Computed values

[r²SCAN on HSE06 geometries] AlN, Be-on-Al substitution adjacent to a Ca-on-Al substitution, charge -1, spin 1/2, about C1 symmetry, nucleus: N with 1 Be at 1.79 Å, 2 Al at 1.90 to 1.92 Å and 1 Ca at 2.21 Å, with the most spin (remark: in a test radical the isotropic part was over 25% off the all-electron value): isotropic ¹⁴N hfcc = 47.9 MHz, ¹⁴N dipolar HFCC A_dip (A∥ = A_iso + 2A_dip) = 34.7 MHz
[PBEsol on HSE06 geometries] BN in F-43m, Mg on B's site next to Mg on B's site, charge 0, spin 1, about C2v symmetry, nucleus: N with 3 B at 1.51 to 1.53 Å and 1 Mg at 1.84 Å, 2.75 Å from the atom with the most spin, mean of 2 alike (remark: probably depends on the cell's size; a mean over unlike nuclei or directions): isotropic ¹⁴N hfcc = 1.86 MHz, ¹⁴N dipolar HFCC A_dip (A∥ = A_iso + 2A_dip) = 3.69 MHz, ¹⁴N nuclear quadrupole coupling constant = -2.09 MHz, Voronoi atomic spin population ρ = 0.134 electrons